First-principles data

| compound | symmetry | theory | result |
|---|---|---|---|
| Rb2Nd(NO3)5·4H2O | Cc, No. 9 | r2SCAN meta-GGA | electron effective mass for density of states calculations 19 m_0; electron effective density of states (Nc) at 300 K 2.1e+21 per cm³; energy distance from the lowest conduction band to the next 0.00 eV; m_h* 47 m_0; hole density-of-states effective mass 15 m_0; effective density of states in the valence band at 300 K 1.4e+21 per cm³ |
| CaNiVO(PO4)2 | Pnma, No. 62 | r2SCAN+U | electron effective mass for density of states calculations 12 m_0; electron effective density of states (Nc) at 300 K 1.1e+21 per cm³; energy offset of the next same-spin conduction band 0.00 eV; m_h* 30 m_0; hole density-of-states effective mass 13 m_0; effective density of states in the valence band at 300 K 1.1e+21 per cm³ |
| SrCuInP2 | C2/m, No. 12 | r2SCAN meta-GGA | electron effective mass for density of states calculations 0.52 m_0; electron effective density of states (Nc) at 300 K 9.5e+18 per cm³; energy distance from the lowest conduction band to the next 0.17 eV; m_h* 0.32 m_0; hole density-of-states effective mass 0.90 m_0; effective density of states in the valence band at 300 K 2.1e+19 per cm³ |
| Hg2PCl2 | C2/m | r2SCAN+rVV10 | electron effective mass for density of states calculations 0.54 m_0; electron effective density of states (Nc) at 300 K 1e+19 per cm³; energy distance from the lowest conduction band to the next 0.98 eV; m_h* 1.2 m_0; hole density-of-states effective mass 2.4 m_0; effective density of states in the valence band at 300 K 9.4e+19 per cm³ |
| CuScTe2 | C2/m, No. 12 | r2SCAN+rVV10 | electron effective mass for density of states calculations 1.6 m_0; electron effective density of states (Nc) at 300 K 4.9e+19 per cm³; energy distance from the lowest conduction band to the next 0.08 eV; m_h* 0.39 m_0; hole density-of-states effective mass 0.49 m_0; effective density of states in the valence band at 300 K 8.6e+18 per cm³ |
| Cs2Cu2PdBr6 | C2/m, No. 12 | r2SCAN+rVV10 | electron effective mass for density of states calculations 4.6 m_0; electron effective density of states (Nc) at 300 K 2.5e+20 per cm³; energy distance from the lowest conduction band to the next 3.01 eV; m_h* 4.6 m_0; hole density-of-states effective mass 6.0 m_0; effective density of states in the valence band at 300 K 3.7e+20 per cm³ |
| SmBi2O4Br | P4/mmm, No. 123 | r2SCAN meta-GGA | electron effective mass for density of states calculations 0.29 m_0; electron effective density of states (Nc) at 300 K 3.9e+18 per cm³; energy distance from the lowest conduction band to the next 2.02 eV; m_h* 1.0 m_0; hole density-of-states effective mass 2.0 m_0; effective density of states in the valence band at 300 K 7e+19 per cm³ |
| Ba6Ge2O | P2_1/c, No. 14 | r2SCAN meta-GGA | electron effective mass for density of states calculations 0.72 m_0; electron effective density of states (Nc) at 300 K 1.5e+19 per cm³; energy distance from the lowest conduction band to the next 0.05 eV; m_h* 2.0 m_0; hole density-of-states effective mass 2.0 m_0; effective density of states in the valence band at 300 K 7.3e+19 per cm³ |
| Tl2InCl3 | Cmcm | r2SCAN+rVV10 | electron effective mass for density of states calculations 1.4 m_0; electron effective density of states (Nc) at 300 K 4e+19 per cm³; energy distance from the lowest conduction band to the next 0.00 eV; m_h* 1.5 m_0; hole density-of-states effective mass 5.0 m_0; effective density of states in the valence band at 300 K 2.8e+20 per cm³ |
| POCl2F | P2_1/c, No. 14 | r2SCAN+rVV10 | electron effective mass for density of states calculations 0.95 m_0; electron effective density of states (Nc) at 300 K 2.3e+19 per cm³; energy distance from the lowest conduction band to the next 0.41 eV; m_h* 13 m_0; hole density-of-states effective mass 14 m_0; effective density of states in the valence band at 300 K 1.3e+21 per cm³ |
| PbAlSbO6 | P-31c, No. 163 | r2SCAN meta-GGA | electron effective mass for density of states calculations 0.20 m_0; electron effective density of states (Nc) at 300 K 2.2e+18 per cm³; energy distance from the lowest conduction band to the next 2.27 eV; m_h* 5.7 m_0; hole density-of-states effective mass 23 m_0; effective density of states in the valence band at 300 K 2.8e+21 per cm³ |
| ErW(CN)8·4H2O | P4/nmm, No. 129 | r2SCAN+rVV10 | electron effective mass for density of states calculations 15 m_0; electron effective density of states (Nc) at 300 K 1.4e+21 per cm³; energy offset of the next same-spin conduction band 0.00 eV; m_h* 18 m_0; hole density-of-states effective mass 14 m_0; effective density of states in the valence band at 300 K 1.3e+21 per cm³ |
| CuCrTiS4 | Cm | r2SCAN meta-GGA | electron effective mass for density of states calculations 1.4 m_0; electron effective density of states (Nc) at 300 K 3.9e+19 per cm³; energy offset of the next same-spin conduction band 0.15 eV; m_h* 0.57 m_0; hole density-of-states effective mass 1.4 m_0; effective density of states in the valence band at 300 K 4.2e+19 per cm³ |
| Cd2Zn2Te3Se | C2, No. 5 | r2SCAN+rVV10 | electron effective mass for density of states calculations 0.11 m_0; electron effective density of states (Nc) at 300 K 8.6e+17 per cm³; energy distance from the lowest conduction band to the next 1.37 eV; m_h* 0.51 m_0; hole density-of-states effective mass 0.78 m_0; effective density of states in the valence band at 300 K 1.7e+19 per cm³ |
| KMnP | P4/nmm | r2SCAN meta-GGA | electron effective mass for density of states calculations 3.7 m_0; electron effective density of states (Nc) at 300 K 1.8e+20 per cm³; energy offset of the next same-spin conduction band 0.00 eV; m_h* 0.85 m_0; hole density-of-states effective mass 3.0 m_0; effective density of states in the valence band at 300 K 1.3e+20 per cm³ |
| KCuThSe2S | Cmcm | r2SCAN+rVV10 | electron effective mass for density of states calculations 0.91 m_0; electron effective density of states (Nc) at 300 K 2.2e+19 per cm³; energy distance from the lowest conduction band to the next 0.22 eV; m_h* 2.4 m_0; hole density-of-states effective mass 2.9 m_0; effective density of states in the valence band at 300 K 1.2e+20 per cm³ |
| Rb2BeGeO4 | Fddd, No. 70 | r2SCAN meta-GGA | electron effective mass for density of states calculations 0.45 m_0; electron effective density of states (Nc) at 300 K 7.5e+18 per cm³; energy distance from the lowest conduction band to the next 1.25 eV; m_h* 5.7 m_0; hole density-of-states effective mass 8.4 m_0; effective density of states in the valence band at 300 K 6.1e+20 per cm³ |
| CsRbLiI3 | Cmcm | r2SCAN+rVV10 | electron effective mass for density of states calculations 0.34 m_0; electron effective density of states (Nc) at 300 K 4.9e+18 per cm³; energy distance from the lowest conduction band to the next 0.23 eV; m_h* 1.2 m_0; hole density-of-states effective mass 4.1 m_0; effective density of states in the valence band at 300 K 2.1e+20 per cm³ |
| LaAcCuO4 | I4mm | r2SCAN meta-GGA | electron effective mass for density of states calculations 3.6 m_0; electron effective density of states (Nc) at 300 K 1.7e+20 per cm³; energy offset of the next same-spin conduction band 2.58 eV; m_h* 1.7 m_0; hole density-of-states effective mass 3.9 m_0; effective density of states in the valence band at 300 K 1.9e+20 per cm³ |
| NiFe3Sb2(PO4)6 | R3, No. 146 | r2SCAN+U | electron effective mass for density of states calculations 4.1 m_0; electron effective density of states (Nc) at 300 K 2.1e+20 per cm³; energy offset of the next same-spin conduction band 1.56 eV; hole density-of-states effective mass 15 m_0; effective density of states in the valence band at 300 K 1.4e+21 per cm³; energy offset ΔE to the next same-spin valence band 0.03 eV |
| BiGaO2S | P4mm | r2SCAN meta-GGA | electron effective mass for density of states calculations 0.32 m_0; electron effective density of states (Nc) at 300 K 4.6e+18 per cm³; energy distance from the lowest conduction band to the next 1.58 eV; m_h* 0.90 m_0; hole density-of-states effective mass 1.7 m_0; effective density of states in the valence band at 300 K 5.7e+19 per cm³ |
| CsPdGaF6 | P312, No. 149 | r2SCAN meta-GGA | electron effective mass for density of states calculations 22 m_0; electron effective density of states (Nc) at 300 K 2.6e+21 per cm³; energy offset of the next same-spin conduction band 0.04 eV; hole density-of-states effective mass 24 m_0; effective density of states in the valence band at 300 K 2.9e+21 per cm³; energy offset ΔE to the next same-spin valence band 0.05 eV |
| Na3ZnIn3Cl8 | R-3m, No. 166 | r2SCAN+rVV10 | electron effective mass for density of states calculations 0.63 m_0; electron effective density of states (Nc) at 300 K 1.3e+19 per cm³; energy distance from the lowest conduction band to the next 0.45 eV; m_h* 1.3 m_0; hole density-of-states effective mass 2.6 m_0; effective density of states in the valence band at 300 K 1.1e+20 per cm³ |
| BaAg2MgF6 | P2_1/c, No. 14 | r2SCAN meta-GGA | electron effective mass for density of states calculations 0.52 m_0; electron effective density of states (Nc) at 300 K 9.5e+18 per cm³; energy distance from the lowest conduction band to the next 1.92 eV; m_h* 9.1 m_0; hole density-of-states effective mass 12 m_0; effective density of states in the valence band at 300 K 1e+21 per cm³ |